First-principles data

tungsten(IV) selenide, neutral W-site vacancy in a sheet, 36-atom supercell by WC (remark: doubtful: the moment doesn't fit the electron count, so bands are partly filled on this k-mesh) => total spin magnetic moment of the cell 1.5 μ_B, highest spin moment of any atom 0.146 μ_B
HgSO4, Au substituting for Hg in a sheet, 1 in 4 by revPBE+D3(BJ) => total spin magnetic moment of the cell 1 μ_B, highest spin moment of any atom 0.451 μ_B
4H-germanium carbide [P63mc, no. 186], neutral Ge-site vacancy (site 1 of 2), biaxially strained by -2% in the (0001) plane, cell of 32 atoms by DFT (PBEsol) (remark: doubtful) => total spin magnetic moment of the cell 0.438 μ_B, highest spin moment of any atom 0.125 μ_B
zinc-blende ZnS, neutral H interstitial, 32-atom supercell by DFT-LDA => total spin magnetic moment of the cell 0.926 μ_B, highest spin moment of any atom 0.194 μ_B
Cd2PI [P3m1, no. 156], neutral P-site vacancy, 36-atom supercell by DFT-LDA (remark: doubtful) => total spin magnetic moment of the cell 0.000 μ_B, highest spin moment of any atom 0.000 μ_B
Ga3PAs2 [P3m1, no. 156], substitutional Ge on the P site (site 1 of 2), sublattice concentration 1/6 by DFT (PBE) (remark: doubtful) => total spin magnetic moment of the cell 0.100 μ_B, highest spin moment of any atom 0.005 μ_B
copper(I) chromite [C2/m, no. 12], neutral O-site vacancy, 32-atom supercell by DFT (PBEsol) => total spin magnetic moment of the cell 0.001 μ_B, highest spin moment of any atom 2.676 μ_B
Ti2Mg3O7 [Cmc21, no. 36], substitutional vanadium on the Ti site, doped with 25% vanadium by DFT (PBEsol) => total spin magnetic moment of the cell 0.997 μ_B, highest spin moment of any atom 0.891 μ_B
cobaltous fluoride [P42/mnm, no. 136], neutral Li interstitial, biaxially strained by -1.6% in the (001) plane, cell of 24 atoms by r2SCAN meta-GGA => total spin magnetic moment of the cell 23 μ_B, highest spin moment of any atom 2.534 μ_B
AlAuAsBr [Cc, no. 9], substitutional Si on the Al site, sublattice concentration 1/8 by r2SCAN meta-GGA => total spin magnetic moment of the cell 1 μ_B, highest spin moment of any atom 0.209 μ_B
Ga3InTeSe3 [P3m1, no. 156], neutral Ga-site vacancy (next to 1 Ga and 3 Se), (0001) biaxial strain ε = -0.75% (indexed on the ordered crystal's axes), 32 atoms per cell by r²SCAN+D4 (remark: doubtful: the moment doesn't fit the electron count, so bands are partly filled on this k-mesh) => total spin magnetic moment of the cell 0.556 μ_B, highest spin moment of any atom 0.111 μ_B
GeBiSbSe4, substitutional Mg on the Sb site in a sheet, sublattice concentration 1/4 by DFT (PBE) (remark: doubtful) => total spin magnetic moment of the cell 0.333 μ_B, highest spin moment of any atom 0.034 μ_B
Mg4CdS5 [Cm], neutral Li interstitial, 30-atom cell by LAK (remark: doubtful: the moment doesn't fit the electron count, so bands are partly filled on this k-mesh) => total spin magnetic moment of the cell 0.556 μ_B, highest spin moment of any atom 0.037 μ_B
Ga2InScO6 [P-3m1, no. 164], neutral Ga-site vacancy, 30-atom supercell by DFT (PBE) => total spin magnetic moment of the cell 2.996 μ_B, highest spin moment of any atom 0.443 μ_B
Mg2NaKAs2 [Pmm2, no. 25], substitutional Si on the As site (site 2 of 2), (100)-oriented, in-plane biaxial strain of -1.5%, 1 of 8 sites doped by DFT (PBEsol) (remark: doubtful) => total spin magnetic moment of the cell 0.331 μ_B, highest spin moment of any atom 0.049 μ_B
TiSiC2 [R3m, no. 160], neutral Ti-site vacancy, 28-atom supercell by DFT (PBE) (remark: doubtful) => total spin magnetic moment of the cell 2 μ_B